Crystal & System & Functional & Remark & Migration barrier over 10 Å from the lowest-energy site [eV] \\
\hline
Cu interstitial in a-InGaZnO4 & in charge state +1, mean value across supercells & DFT (r2SCAN) & not checked against measurements; a learned potential made the glass; a lower path may be missing & 1.84 \\
an extra Ru atom in amorphous silicon oxycarbide with 9% C and no H & charge 0, mean over cells & PBEsol on r2SCAN geometries & not checked against measurements; the glass is a bond-switching model; an electronic state is unsure; a saddle is unconfirmed & 3.20 \\
K interstitial in a-WO3 & in charge state +1, mean value across supercells & DD-PBE0 on r2SCAN geometries & not checked against measurements; a learned potential made the glass & 0.69 \\
Ca interstitial in a-Si4O5N2 & in charge state 0, mean value across supercells & DFT (r2SCAN) & not checked against measurements; a learned potential made the glass; a lower path may be missing & 2.55 \\
one additional Ca atom in an H-free amorphous SiOC network with 9% C & in charge state +2, mean value across supercells & HSE06 on r2SCAN geometries & not checked against measurements; the glass is a bond-switching model & 1.49 \\
Cu interstitial in a-HfO2 & in charge state 0, mean value across supercells & HSE06 on r2SCAN geometries & not checked against measurements; a learned potential made the glass; charge or spin leaves the guest in some cells; a lower path may be missing; a saddle is unconfirmed; an electronic state is unsure & 1.98 \\
an extra K atom in hydrogenated amorphous silicon carbonitride (SiCN:H) with 39% H & charge +1, mean over cells & PBEsol on r2SCAN geometries & not checked against measurements; the glass is a bond-switching model & 0.79 \\
one Co interstitial in porous carbon-doped oxide (SiCOH) with a methyl-to-Si ratio of 2/3 & in charge state +1, mean value across supercells & DFT (r2SCAN) & not checked against measurements; the glass is a bond-switching model; a saddle is unconfirmed; a lower path may be missing & 0.86 \\
an extra Ru atom in hydrogenated amorphous silicon carbonitride (SiCN:H) with 39% H & charge 0, mean over cells & PBEsol on r2SCAN geometries & not checked against measurements; the glass is a bond-switching model; an electronic state is unsure; a saddle is unconfirmed; a lower path may be missing & 3.60 \\
Li interstitial in amorphous SiOCN with an H content of 11% & in charge state 0, mean value across supercells & DFT (r2SCAN) & not checked against measurements; the glass is a bond-switching model; charge or spin leaves the guest in some cells & 1.33 \\
Al interstitial in a-Y2O3 & in charge state +3, mean value across supercells & r2SCAN+rVV10 on r2SCAN geometries & not checked against measurements; a learned potential made the glass; may be too low, as a lower state was found & 3.82 \\
La interstitial in a-Al2SiO5 & in charge state +3, mean value across supercells & r2SCAN+rVV10 on r2SCAN geometries & not checked against measurements; a learned potential made the glass; a lower path may be missing & 4.23 \\